1. single germanium vacancy near the boundary between SiO2 and (001) Si0.5Ge0.5 pseudomorphically strained to silicon, 4.9 Å from interface 1 on the Si0.5Ge0.5 side, at a site with 2 Ge and 2 Si nearest neighbours: TASK (remark: one site in one model; the defect moves or rebonds away from this site; its rebonding leaves an atom further out short of a bond; not converged with the cell's size; the same calculation in HSE06 missed its lab check) transition level above valence band of Si0.5Ge0.5 (-1/-2) 0.10 eV